compound & space group & system & method & remark & theoretical electronic band gap [eV] & expt. \\
\hline
Sc3Al2N5 & C2/m & - & HSE & - & 1.77 & - \\
MoCaPb$_2$O$_6$ & Fm$\bar{3}$m & - & GW (G₀W₀@PBE) & doubtful: the step to a band edge, which was taken from another method's bands, may not hold here & 1.91 & - \\
chalcopyrite CuGaSe2 & I-42d & - & r²SCAN+D3(BJ) & - & 0.68 & band gap = 1.68 eV (chalcopyrite, 300 K) \\
In3Ga5N8 & Pm & +0.5% biaxial strain in the (001) plane & HSE06@PBE & - & 1.87 & - \\
anti-CdCl2-type dicesium oxide & - & biaxially strained by -1% in the (0001) plane & AM05 & - & 0.90 & unstrained Cs2O (R-3m): band gap = 2.0 eV \\
Ge5S2Se3 & C2/m & at 0.5 GPa & r²SCAN & - & 0.00 & - \\
Al$_3$PtRu$_4$Ti$_2$ & R3m & +3% uniaxial strain parallel to [0001] & GGA-PBE & - & 0.00 & - \\
W2MoO9 & Cmmm & +2.25% shear strain between [010] and [100] & GGA-PBEsol & - & 0.21 & - \\
Hf$_2$ZnMgO$_6$ & R3 & -2.4% equibiaxial strain in (0001), other strain components zero & HSE06@PBE & - & 6.71 & - \\
ZrSi$_3$O$_8$ & Pm & - & HSE & - & 5.79 & - \\
germanium(II) sulfide (GeS) & - & atomically thin sheet, uniaxially strained in-plane by +1.6%, normal to a shortest lattice vector, remaining dimensions unchanged & HSE06@PBE & - & 1.96 & - \\
CdCaF$_4$ & P4/mmm & biaxially strained by +0.8% in the (100) plane & GW (G₀W₀@PBEsol) & - & 6.91 & - \\
ZnPb$_2$N$_2$ & I4/mmm & at a pressure of 5 GPa & HSE & - & 0.00 & - \\
NbTaLi$_2$S$_6$ & R3 & biaxially strained by +2% in the (0001) plane & GGA-PBE & - & 0.92 & - \\
Ge$_3$SnZr$_2$O$_9$ & Cmmm & at a pressure of 12 GPa & r²SCAN & - & 1.97 & - \\
LuYSi$_2$O$_7$ & C2 & - & r²SCAN & - & 5.36 & - \\